Computed values

| Crystal | Symmetry | Case | Method | Remark | Lowest principal value of the elastic dipole (positive if it expands the crystal) (charge 0) [eV] | Middle principal value of the elastic dipole (positive if it expands the crystal) (charge 0) [eV] | Highest principal value of the elastic dipole (positive if it expands the crystal) (charge 0) [eV] |
|---|---|---|---|---|---|---|---|
| 4H-SiC | P63mc | P on C's site next to Ti on Si's site, in its lowest form at each charge | DD-r2SCAN | not checked against measurements | 14.0 | 29.4 | 31.3 |
| monoclinic Ga2O3 | - | Li-on-Ga substitution neighboring a Zr-on-Ga substitution (Li_Ga–Zr_Ga), minimum-energy configuration at every charge state | DD-r2SCAN | the supercell may bias an open shell's anisotropy; not checked against measurements | 6.4 | 11.9 | 12.3 |
| cubic GaAs | - | Be-on-Ga substitution neighboring a Se-on-As substitution (Be_Ga–Se_As), minimum-energy configuration at every charge state | r2SCAN | - | -4.6 | -4.6 | -4.3 |
| w-AlN | - | Mg-on-Al substitution neighboring a Mg-on-Al substitution (Mg_Al–Mg_Al), minimum-energy configuration at every charge state | r2SCAN | not checked against measurements | 5.1 | 15.6 | 18.6 |